DFT results

With r2SCAN+U, we obtain for MnRbP2O7 in P21/c, No. 14 a maximum spin moment within an atomic sphere of 3.38 μ_B and a min E(other magnetic orders) − min E(altermagnetic orders) of -7.3 meV per magnetic atom. With r²SCAN, we obtain for Pd2HgLiF8 in C2/m, No. 12 a maximum spin moment within an atomic sphere of 0.31 μ_B. Calculations on PuO5P in Pnma, No. 62 with r2SCAN+U yield a maximum spin moment within an atomic sphere of 2.72 μ_B and a min E(other magnetic orders) − min E(altermagnetic orders) of -1.1 meV per magnetic atom. Calculations on Pt5Fe4W in P4/mmm, No. 123 with r²SCAN yield a maximum spin moment within an atomic sphere of 3.29 μ_B. Calculations on ZrCrSr2O6 in I4/m, No. 87 with r2SCAN+U yield a maximum spin moment within an atomic sphere of 1.66 μ_B. Calculations on Fe3Ti2Sb2 in R3m, No. 160 with r²SCAN yield a maximum spin moment within an atomic sphere of 1.53 μ_B. With r²SCAN, we obtain for Ce3Cu4Ge4 in Immm a maximum spin moment within an atomic sphere of 0.83 μ_B. Calculations on YCo2RhB in P4/mmm with r²SCAN yield a maximum spin moment within an atomic sphere of 1.22 μ_B and a min E(other magnetic orders) − min E(altermagnetic orders) of -103 meV per magnetic atom.